| crystal | symmetry | method | result |
|---|---|---|---|
| monoclinic YPS<sub>4</sub> (yttrium thiophosphate) | #14 | r2SCAN+rVV10 | average partial charge on yttrium by Bader partitioning 2.04 e; average partial charge on phosphorus by Bader partitioning 1.60 e; average partial charge on sulfur by Bader partitioning -0.91 e |
| Rb3ScCl6 | Fm-3m | r2SCAN+rVV10 | average partial charge on rubidium by Bader partitioning 0.89 e; average partial charge on scandium by Bader partitioning 2.02 e; average partial charge on chlorine by Bader partitioning -0.78 e |